Calculated properties

Within B2GP-PLYP-D3(BJ)//ωB97X-D3(BJ), the gas-phase dissociative ionization e⁻ + Nb(vinyl)F4 → NbF4⁺ + C2H3 + 2 e⁻ (remark: not checked against measurements) is found to have a thermochemical onset at 0 K of 10.96 eV.

Within PBE0-D3(BJ)//ωB97X-D3(BJ), dissociative electron capture by gaseous GeOCl to give GeO + Cl⁻ (remark: not checked against measurements) is found to have a thermochemical onset at 0 K of -1.91 eV.

Within B2GP-PLYP-D3(BJ)//ωB97X-D3(BJ), the gas-phase dissociative electron attachment e⁻ + C2H5F → CH2F + CH3⁻ (parent molecule: fluoroethane) (remark: not checked against measurements) is found to have a thermochemical onset at 0 K of 3.87 eV.

Within PBE0-D3(BJ)//ωB97X-D3(BJ), the gas-phase ion-pair formation e⁻ + Mg(NMe2)2 → Mg(NMe2)⁺ + NMe2⁻ + e⁻ (remark: not checked against measurements; a ground state's spin is unsure) is found to have a thermochemical onset at 0 K of 9.01 eV.

Within r2SCAN-D4//ωB97X-D3(BJ), the gas-phase dissociative electron attachment e⁻ + SnCl4(OH2) → SnCl4⁻ + H2O (remark: not checked against measurements) is found to have a thermochemical onset at 0 K of -2.28 eV.

the H⁻ + Ge(OH)₃⁺ ion-pair channel of gas-phase GeH(OH)₃ under electron impact was studied in CCSD(T)//ωB97X-D3(BJ) (remark: not checked against measurements), where its thermochemical onset at 0 K equals 10.50 eV.

the gas-phase dissociative ionization e⁻ + GaHMeCl → GaHMe⁺ + Cl + 2 e⁻ was studied in r2SCAN-D4//ωB97X-D3(BJ) (remark: not checked against measurements), where its thermochemical onset at 0 K equals 11.16 eV.

the gas-phase dissociative electron attachment e⁻ + MoSCl3 → MoSCl2⁻ + Cl was studied in r2SCAN-D4//ωB97X-D3(BJ) (remark: not checked against measurements), where its thermochemical onset at 0 K equals 1.21 eV.

the reaction TaCl₄(NH₂)(g) + e⁻ → TaCl₄(g) + NH₂⁻(g) was studied in B2GP-PLYP-D3(BJ)//ωB97X-D3(BJ) (remark: not checked against measurements), where its thermochemical onset at 0 K equals 3.09 eV.

Within ωB97M-V//ωB97X-D3(BJ), dissociative electron capture by gaseous TeH(CF₃) to give Te(CF₃) + H⁻ (remark: not checked against measurements) is found to have a thermochemical onset at 0 K of 1.95 eV.

Within PBE0-D3(BJ)//ωB97X-D3(BJ), the gas-phase dissociative electron attachment e⁻ + dmbd → CH3CCH2⁻ + CH3CCH2 (parent molecule: 2,3-dimethyl-1,3-butadiene) (remark: not checked against measurements) is found to have a thermochemical onset at 0 K of 4.01 eV.

dissociative electron ionisation of an isolated MnS molecule (products: Mn, S⁺, 2 e⁻) was studied in ωB97M-V//ωB97X-D3(BJ) (remark: not checked against measurements), where its thermochemical onset at 0 K equals 13.10 eV.